TiRhCuAgO₄ (space group No. 6) was studied in r2SCAN+U (remark: the magnetic order is undecided), where its net moment equals 0.01 μB per atom.
Within DFT (r2SCAN), Ti₈N (space group No. 225) (remark: the magnetic order is undecided) is found to have a net moment of 0.00 μB per atom.
TiAlS₃ (space group No. 8) was studied in r2SCAN+rVV10 (remark: the magnetic order is undecided), where its net moment equals 0.01 μB per atom.
BiAg₃Cl₇ (space group No. 8) was studied in rev-vdW-DF2 (remark: the magnetic order is undecided), where its net moment equals 0.09 μB per atom.